DFT results

## diamond cubic elemental silicon
r2SCAN results
calculated band gap: 0.78 eV
observed: band gap = 1.12 eV (cubic, 298 K)

## BaCaSi₄ (C222₁), +1.5% (010) biaxial strain
PBEsol results
density of states within about 0.4 eV of the Fermi level: 0.241 states/eV per atom
energy relative to the unstrained cell: 3.939 meV/atom
mean in-plane stress, positive in tension: 1.819 GPa

## CuGaF₄ (R-3m)
PBE results
remark: doubtful
density of states within about 0.2 eV of the Fermi level: 0.317 states/eV per atom
spin polarisation near the Fermi level: -67.81 %

## Tl4Au6S5 (P31m)
PW91 results
volume: 27.9 Å³ per atom